reaction TiCp2* → Ti(Cp)* + (Cp)* on Si-terminated C49-TiSi2(021) (axes a < c < b) by rev-vdW-DF2 -> Ti-C separation at the saddle point for the dissociating bond 3.23 Å, absolute value of the transition-state imaginary frequency, frozen slab 104 cm⁻¹, net charge on the adsorbate at the saddle point (Bader partitioning) 0.25 e, ZPE(TS) − ZPE(reactant state) -0.06 eV